First-principles data

wurtzite GaN (space group P6_3mc), F_{N}–Ca_{Ga} complex, most stable geometry for each charge state by HSE06 hybrid DFT (remark: a charge isn't stable at this strain; not checked against measurements) -> (+1/-1) charge transition level above the VBM at +1.5% hydrostatic volume change 3.124 eV